We ran HSE06 on a (001) slab of Sn$_3$GeO$_5$ in P2$_1$, #4 (top layer a half-occupied layer of Sn, then Sn, from the bulk band edges) and found that its electron affinity χ is 2.63 eV.
When PrTe2Se in Cmcm is calculated with r2SCAN+rVV10 (remark: 4f levels left out), the exfoliation energy is 23.8 meV/Å^2, the E$_{exfol}$/atom is 55 meV per atom, the single-layer electronic density of states at the Fermi energy is 0.16 per eV per atom, the work function W of the 2D sheet is 4.89 eV and the layer thickness z$_{max}$ − z$_{min}$ from atomic coordinates is 9.03 Å.
When BiSeAt in P3m1 is calculated with HSE06, the theoretical electronic band gap of a single layer is 2.03 eV.
We ran r2SCAN on a dilute Sr dopant in CoNiSi$_4$ in P4/mmm, #123 (remark: it replaces Si; with a chemical potential of -0.32 eV for the replaced atom) and found that its enthalpy of solution from the pure element is 4.54 eV.
We ran r2SCAN+rVV10 with HSE06 band edges on interstitial Cu in PtO2 in P63mc (in equilibrium with the phases into which the crystal would decompose) (remark: further charges may be stable) and found that its defect formation energy E^f for a mid-gap Fermi level is 2.87 eV.
When the point defect N$_{\mathrm{Se}}$ in Ge$_2$TeSe in Pm, #6 is calculated with r2SCAN+rVV10 with HSE06 band edges, the (0/−) charge transition level above the VBM is 0.00 eV and the (0/−) charge transition level below the CBM is 0.20 eV.
When a (010) slab of Zn$_2$WO$_4$ in C2/c, #15 (top layer 2 O, then 2 Zn) is calculated with r2SCAN+U, the direction-averaged surface stress (tensile positive) is 0.3 N/m.
When a (10-12) slab of Ba$_3$Hf$_2$TiO$_9$ in P-3m1, #164 (top layer a half-occupied layer of O, then Ba$_3$Hf$_2$TiO$_3$) is calculated with r2SCAN, the energy of filled surface states above the top of the valence band is 0.20 eV and the direction-averaged surface stress (tensile positive) is 0.0 N/m.